hexagonal Hf$_{6}$Ti$_{2}$Zr (11$\bar{2}$0) surface (space group P6/mmm), t$_{film}$ = 9.7 Å | optB88-vdW | electron work function 4.44 eV
CaMnFeSi2 (space group I-4m2) | HISS | electronic density of states near the Fermi level (within about 0.2 eV) 0.373 states/eV per atom | spin polarization near E$_{F}$ -9.54 % | maximum site-projected spin moment 3.785 μ_B
tetragonal MoTaW$_{6}$ (space group P4/mmm) | DFT-r2SCAN | lattice constant a 4.497 Å | unit-cell parameter c 6.362 Å
HfZrNb2S8 (space group C2/m), neutral Zr-on-Nb antisite, 24-atom cell, from the pure elements | vdW-DF (remark: doubtful: it includes the strain energy of another functional's geometry) | defect formation enthalpy ΔH$_{f}$ -1.52 eV
Sr2Ag2ZrSe2S3 (space group C2/m) | DFT-HSE06 | formation energy per atom -1.44 eV atom⁻¹
tetragonal AlAu (101) surface (space group I4/mcm), t$_{film}$ = 10.5 Å | DFT-HSE06 | electronic density of states near the Fermi level (within about 0.2 eV) 0.278 states/eV per atom
monoclinic NbTa$_{6}$ (100) surface (space group C2/m), t$_{film}$ = 10.3 Å | SevenNet-l3i5 (machine-learned potential) | surface formation energy 2.25 J/m²
L12 Ni3Ge (space group Pm-3m), Pd substituting for Ge, 1 in 8 | DFT-PBEsol | substitution energy E$_{sub}$ 2.16 eV